Computed values

Crystal	Symmetry	Method	Bulk modulus [GPa]
InAl₂NP₂	I4̄m2	PBEsol	98